DFT results

With DFT-LDA, we obtain for a substitutional Hf impurity at the Y site (Hf_Y) in YLa3As4 (I4/mmm, No. 139) (1 in 4) a substitution energy E_sub of 1.40 eV.
Calculations on a substitutional Te impurity at the Se site (Te_Se) (next to 3 Nb) in MoNbSe4 (P-6m2, No. 187) (1 in 16) with r2SCAN+rVV10 (remark: doubtful: it includes the strain energy of another functional's geometry) yield a substitution energy E_sub of 0.89 eV.
Calculations on a substitutional Cd impurity at the In site (Cd_In) in InP (1 in 16) with SCAN (remark: doubtful: it includes the strain energy of another functional's geometry) yield a substitution energy E_sub of 1.11 eV.
With DFT-LDA, we obtain for a substitutional Ta impurity at the Nb site (Ta_Nb) (site 2 of 2) in MoNbN2 (P3m1, No. 156) (1 in 8) (remark: doubtful: it includes the strain energy of another functional's geometry) a substitution energy E_sub of 0.05 eV.
Calculations on a substitutional Zr impurity at the Ti site (Zr_Ti) in ordered Hf0.5Ti0.5Cl4 (P2, No. 3) (1 in 4) with r2SCAN+rVV10 (remark: doubtful: it includes the strain energy of another functional's geometry) yield a substitution energy E_sub of -1.31 eV.
Calculations on Sb substituting for Zn in InGaZnO4 (R3m) (1 in 4) with RPBE yield a substitution energy E_sub of 3.08 eV.
With DFT (PBE), we obtain for a substitutional Al impurity at the Ge site (Al_Ge) in ordered Ge0.5Si0.5O2 (P-421m, No. 113) (1 in 4) (remark: doubtful: it includes the strain energy of another functional's geometry) a substitution energy E_sub of -2.64 eV.
With revPBE, we obtain for a substitutional P impurity at the N site (P_N) (site 6 of 6) in AlGa3In2N6 (P3m1, No. 156) (1 in 24) (remark: doubtful: it includes the strain energy of another functional's geometry) a substitution energy E_sub of 1.55 eV.
Calculations on Nb substituting for Ti in HfTiO4 (Pmc21) (1 in 4) with vdW-DF (remark: doubtful: it includes the strain energy of another functional's geometry) yield a substitution energy E_sub of 1.83 eV.
Calculations on Bi substituting for Si in HfSiC2 (Cmc21) (under +1.5% of biaxial strain in the (10-10) plane (on the ordered crystal's own axes), 1 in 8) with RPBE (remark: doubtful: it includes the strain energy of another functional's geometry) yield a substitution energy E_sub of 3.48 eV.
With SevenNet-0 (machine-learned potential), we obtain for a substitutional Zr impurity at the Hf site (Zr_Hf) (site 1 of 2) in WHf4C5 (R-3m, No. 166) (1 in 12) a substitution energy E_sub of 0.17 eV.
With PET-OMAD-S (machine-learned potential), we obtain for a substitutional Pb impurity at the In site (Pb_In) in ordered In0.5Ga0.5N (P-4m2, No. 115) (under -0.5% of biaxial strain in the (001) plane (on the ordered crystal's own axes), 1 in 8) a substitution energy E_sub of 1.84 eV.
With r2SCAN meta-GGA, we obtain for a substitutional B impurity at the Si site (B_Si) (site 3 of 3) in Sn2Si5Ge7 (Cm, No. 8) (1 in 10) a substitution energy E_sub of 1.18 eV.
With DFT (PBEsol), we obtain for a substitutional Sb impurity at the Sn site (Sb_Sn) in ordered Si0.5Ge0.25Sn0.25 (R3m, No. 160) (1 in 7) a substitution energy E_sub of 0.49 eV.
Calculations on Cu substituting for Zr in HfSnZr2O6S2 (Fmm2) (1 in 4) with r2SCAN meta-GGA (remark: doubtful: it includes the strain energy of another functional's geometry) yield a substitution energy E_sub of 8.92 eV.
With DFT (PBEsol), we obtain for a substitutional vanadium impurity at the Hf site in C15 W2Hf (1 in 8) a substitution energy E_sub of 1.70 eV.
Calculations on Pt substituting for Zn in Zn2C (Pnnm) (1 in 16) with AM05 (remark: doubtful: it includes the strain energy of another functional's geometry) yield a substitution energy E_sub of 0.30 eV.
With r2SCAN+SOC, we obtain for a substitutional Ge impurity at the Si site (Ge_Si) in CaLi2SiO4 (I-42m, No. 121) (1 in 4) a substitution energy E_sub of 3.76 eV.
Calculations on Bi substituting for Pb (4-fold site) in Pb3ZrTi2O9 (Pm) (1 in 6) with DFT (PBEsol) yield a substitution energy E_sub of 1.27 eV.
With rev-vdW-DF2, we obtain for a substitutional Zn impurity at the Al site (Zn_Al) (next to 8 Al and 4 Nb) in Al6NbTi (P4/mmm, No. 123) (1 in 24) (remark: doubtful: it includes the strain energy of another functional's geometry) a substitution energy E_sub of 0.48 eV.
With optB88-vdW, we obtain for a substitutional Cu impurity at the Mn site (Cu_Mn) in NiFe2MnB2 (Fmm2, No. 42) (1 in 6) (remark: doubtful: it includes the strain energy of another functional's geometry) a substitution energy E_sub of 1.07 eV.
With DFT-LDA, we obtain for a substitutional C impurity at the N site (C_N) (site 1 of 6) in Al4GaInN6 (Cm, No. 8) (1 in 24) (remark: doubtful: it includes the strain energy of another functional's geometry) a substitution energy E_sub of 5.72 eV.
With PW91, we obtain for a substitutional P impurity at the Ge site (P_Ge) in Ge2As2Te5 (P-3m1, No. 164) (1 in 8) (remark: doubtful: it includes the strain energy of another functional's geometry) a substitution energy E_sub of 1.13 eV.
Calculations on a substitutional Zr impurity at the Hf site (Zr_Hf) in C15 Zn2Hf (1 in 8) with DFT (PBEsol) yield a substitution energy E_sub of -0.23 eV.
With PET-OMAD-S (machine-learned potential), we obtain for Sr substituting for Y in YB2C2 (P4/mbm) (1 in 8) a substitution energy E_sub of 1.20 eV.
Calculations on a substitutional As impurity at the Sb site (As_Sb) (site 4 of 8) in ordered In0.375Al0.625Sb (Pm, No. 6) (1 in 16) with SevenNet-0 (machine-learned potential) yield a substitution energy E_sub of -0.32 eV.
Calculations on a substitutional Sb impurity at the Ta site (Sb_Ta) in VNbTaN3 (P3m1, No. 156) (1 in 4) with r2SCAN meta-GGA yield a substitution energy E_sub of 6.10 eV.
With PET-OMat-S (machine-learned potential), we obtain for Ti substituting for Nb in Hf2Ta3NbN6 (P-6m2) (1 in 4) a substitution energy E_sub of -1.17 eV.
With PBE+D3(BJ), we obtain for a substitutional Al impurity at the Si site (Al_Si) in GeSi2N4 (I-42d, No. 122) (1 in 8) (remark: doubtful: it includes the strain energy of another functional's geometry) a substitution energy E_sub of 1.16 eV.
Calculations on a substitutional Sb impurity at the Pb site (Sb_Pb) in PbSiC2 (R3m, No. 160) (under -1% of biaxial strain in the (0001) plane (on the ordered crystal's own axes), 1 in 7) with r2SCAN meta-GGA (remark: doubtful: it includes the strain energy of another functional's geometry) yield a substitution energy E_sub of -0.48 eV.
Calculations on a substitutional Pb impurity at the Ga site (Pb_Ga) in ordered Ga0.5Al0.5Sb (P-4m2, No. 115) (1 in 8) with BLYP (remark: doubtful: it includes the strain energy of another functional's geometry) yield a substitution energy E_sub of 0.96 eV.
With r2SCAN meta-GGA, we obtain for a substitutional Au impurity at the Cu site (Au_Cu) (site 3 of 3) in eta2-CuAl (1 in 15) a substitution energy E_sub of 0.00 eV.